First-principles data

* BaCa3Pd in Pm-3m: PET-OMat-S (machine-learned potential) V/N 39.1 A^3/atom
* Ba2TaNO3 in Cmcm: r2SCAN meta-GGA V/N 16.3 A^3/atom
* CrNi2Ag in P4/mmm, tetragonal, at 5 GPa: DFT (PBEsol) V/N 11.8 A^3/atom
* HfTi3O8 in P2/m: r2SCAN meta-GGA V/N 10.9 A^3/atom